WPd6Cu (P4/mmm) was studied in r2SCAN, where its V/N equals 14.5 Å3/atom.

Mg6FeO8 (Fm-3m) was studied in r2SCAN+U, where its rigidity modulus equals 112 GPa, its Young's modulus equals 270 GPa, its Poisson's ratio σ equals 0.21, its volumetric mass density equals 3.76 g/cm^3, its bulk modulus under hydrostatic loading equals 153 GPa and its A^U equals 0.09.

Within r2SCAN+U, Ca2MnAlO6 (P2_1/c) is found to have an elastic constant C46 of 2.1 GPa.

ZrPdAs2 (P4/nmm) was studied in r2SCAN, where its reflection dip wavelength λ_dip equals 520 nm and its reflectance at the dip equals 54 %.

C24H34N2O12 (P-1) was studied in r2SCAN+rVV10, where its calculated minimum direct energy gap equals 2.23 eV.

Within r2SCAN, Ca3AlP3 (P2_1/c) is found to have an elastic constant C11 of 105 GPa, an elastic constant C12 of 27.2 GPa, an elastic constant C13 of 35.0 GPa, an elastic constant C22 of 101 GPa, an elastic constant C23 of 34.7 GPa and an elastic constant C33 of 95.4 GPa.

Within r2SCAN, the 119Sn nuclear gamma resonance (NGR) spectrum of CaPdSn2 (P2_1/m) is found to have an average isomer shift relative to CaSnO3 or SnO2 of 1.89 mm/s.

BaSrSiO4 (P2_12_12_1) was studied in r2SCAN, where its bulk modulus B equals 87 GPa.

RbMg4BiSb2 (P4/mmm) was studied in r2SCAN+rVV10, where its Sb 5s orbital occupancy per atom equals 1.8, its occupied Sb 5s band center relative to the valence band maximum equals -8.58 eV, its Sb 5p orbital occupancy per atom equals 4.7 and its occupied Sb 5p band center relative to the valence band maximum equals -1.50 eV.

Within r2SCAN, NbSi (Cmcm) is found to have a resistivity × MFP, worst axis of 14.1 ×10⁻¹⁶ Ω m².

Within r2SCAN+rVV10, NaInSeS (I212121) is found to have an effective electron mass in the c direction of 0.26 m₀, an electron m* (∥ a) of 0.27 m₀ and an electron effective mass along b of 0.28 m₀.

Within r2SCAN, ScCoAl4 (Pmma) is found to have an interband contribution to ε_2 at 3 eV of 20 and an interband contribution to ε_2 at 5 eV of 9.4.

C18H24CuN6O10 (P-1) was studied in r2SCAN+rVV10 shifted to the HSE06 gap, where its direct optical absorption onset E_onset at 1 μm⁻¹ equals 5.15 eV, its calculated energy difference ΔE (absorption onset minus band gap) equals 1.39 eV, its direct optical absorption onset E_onset at 10 μm⁻¹ equals 5.64 eV, its direct absorption coefficient at 589 nm equals 0.00 per μm and its maximum theoretical PV efficiency for a 0.5-micrometer-thick absorber (direct absorption only) equals 0.0 %.

LaRh2Bi (R-3m) was studied in r2SCAN, where its colour parameter L* equals 74, its CIELAB a* (+ red, − green) equals 0.00, its b* (CIELAB color) equals -1 and its CIELAB chroma C* equals 1.

Within r2SCAN, Gd2(C2O4)(HPO3)2·4H2O (P-1) is found to have an elastic constant C44 of 18.2 GPa, an elastic constant C55 of 16.0 GPa, an elastic constant C66 of 26.0 GPa, an elastic constant C14 of -0.7 GPa, an elastic constant C15 of 6.4 GPa and an elastic constant C16 of -8.6 GPa.

SrCaPtAl (R3m) was studied in r2SCAN+rVV10, where its Re(ε) at 633 nm equals -6.9 and its imaginary part of the dielectric constant at a wavelength of 633 nm equals 7.3.

Within r2SCAN+rVV10, CaAgBi (P6_3/mmc) is found to have an elastic constant C11 of 104 GPa, an elastic constant C12 of 58.1 GPa, an elastic constant C13 of 21.8 GPa, an elastic constant C33 of 50.3 GPa and an elastic constant C44 of 19.2 GPa.

Within r2SCAN, ScPSe (Pnma) is found to have an average Bader volume of Sc of 10.5 Å³, an average Bader volume of P of 19.4 Å³ and an average Bader volume of Se of 25.3 Å³.

Fr2LiCmI6 (Fm-3m) was studied in r2SCAN+rVV10, where its occupation number n_6d per Cm atom equals 1.9, its occupation number n_5f per Cm atom equals 7.2, its centroid of the occupied Cm 5f PDOS (VBM set to zero) equals -2.51 eV, its I 5p orbital occupancy per atom equals 5.5 and its occupied I 5p band center relative to the valence band maximum equals -1.24 eV.

Al4GeO8 (C2/m) was studied in r2SCAN, where its V_zz at the Ge nucleus equals -8.26 ×10²¹ V/m², its η_Q(Ge) equals 0.36, its Ge quadrupolar coupling constant C_Q (absolute value) equals 39.2 MHz and its highest zero-field quadrupole resonance frequency of the Ge nuclei equals 6.46 MHz.

Within r2SCAN+U, BiNiRhO6 (P4_2nm) is found to have a ΔE to next VB (same spin) of 0.00 eV.

NiMnSbO6 (P-31c) was studied in r2SCAN+U, where its Sb 5p orbital occupancy per atom equals 1.0, its barycentre of the filled part of the Sb 5p band referenced to the Fermi energy equals -4.98 eV, its O 2p orbital occupancy per atom equals 4.9 and its barycentre of the filled part of the O 2p band referenced to the Fermi energy equals -3.03 eV.

Within r2SCAN, Ag2Au9In (P4/mmm) is found to have an average interband contribution to Im(ε) in the 800–2500 nm range of 21.

Cu4Au3Al2 (P-1) was studied in r2SCAN, where its interband contribution to ε_2 at 0.5 eV equals 116, its interband contribution to ε_2 at 0.75 eV equals 49, its interband contribution to ε_2 at 1 eV equals 27, its interband contribution to ε_2 at 1.25 eV equals 16, its interband contribution to ε_2 at 1.5 eV equals 12 and its interband contribution to ε_2 at 2 eV equals 8.7.